DFT results

| crystal | symmetry | case | functional | remark | result | experimental value |
|---|---|---|---|---|---|---|
| monoclinic MnFe7B8 | Cm, no. 8 | - | GGA-PBEsol | - | total magnetic moment per atom 0.61 μB per atom | - |
| triclinic C8H16N2O8S2 | P-1, no. 2 | at a pressure of 6 GPa | r²SCAN | - | computed energy band gap 3.24 eV | - |
| rhombohedral bismuth | - | - | DFT-LDA | doubtful: the k-mesh, or the interpolation on it, may be too coarse | density of states within about 0.2 eV of the Fermi energy 0.099 states/eV per atom | - |
| orthorhombic Sb2TeO6 | Cmce, no. 64 | - | TASK | - | optical reflectivity at a wavelength of 589 nm 15.58 %; refractive index at 589 nm 2.304; imaginary part of the refractive index at 589 nm 0.024; refractive index at 193 nm 2.645; imaginary part of the refractive index at 193 nm 1.098 | - |
| orthorhombic NbNi2CoAl2 | Pmma, no. 51 | - | r²SCAN | - | density of states within about 0.4 eV of the Fermi energy 0.625 states/eV per atom | - |
| triclinic C2H7N3O2 | P-1, no. 2 | at a pressure of 1 GPa | r2SCAN+D4 | doubtful | direction-averaged hole mass mh (harmonic mean) 3.176 m0 | - |
| Hf2CoAl4 | Cm | - | r²SCAN | doubtful: the result may have an error that comes from the set-up or the analysis | mean first-shell distance ⟨R⟩ for the Hf site 2.959 Å | - |
| α-molybdenum diboride | P6/mmm, no. 191 | +1% strain along [1-100], no Poisson relaxation | GGA-PBEsol | - | computed energy band gap 0.00 eV | unstrained MoB2 (hexagonal, P6/mmm): band gap = 0 eV (metallic, no gap) |
| Zr4Ni4LiAg | P4/m | - | PET-OMat-S (machine-learned potential) | - | V/N 16.8 Å³/atom | - |
| rhombohedral Mg2CoCuO6 | R3, no. 146 | - | r²SCAN | - | density of states within about 0.2 eV of the Fermi energy 0.389 states/eV per atom; spin polarisation of the electronic states near the Fermi level -83.45 %; largest atomic spin magnetic moment 1.372 μB | - |
| rhombohedral CrOsCo4Al2 | R-3m, no. 166 | - | PET-OMat-S (machine-learned potential) | - | stiffness matrix element C44 71.93 GPa; Poisson's ratio from the Hill-averaged bulk and shear moduli 0.334; polycrystalline P-wave velocity 5.918 km/s; polycrystalline shear wave velocity 2.958 km/s; Debye characteristic temperature from elastic data 429.8 K | - |
| tetragonal HfZrTi6Mn4 | I4/mmm, no. 139 | - | r²SCAN | doubtful: the average over energy may be far from the value at the Fermi level itself, and can even change the other way | density of states within about 0.4 eV of the Fermi energy 1.108 states/eV per atom | - |